With a calculation of masses (PBEsol's bands fitted to HSE06's, without spin-orbit coupling), we obtain for MgGe2As2S2 (R-3m) an electron complexity factor (HSE06) of 8.2, an n-type DOS effective mass md* at the HSE06 level of 1.26 mₑ, a HSE06 electron effective mass along the lightest direction of 0.26 mₑ, a HSE06 conduction-band effective mass in the heavy-mass direction of 0.52 mₑ, a smallest HSE06-calculated vertical energy difference between the electron band and the next band near the CB edge of 0.64 eV and an assured HSE06 conduction-band complexity factor of 8.2.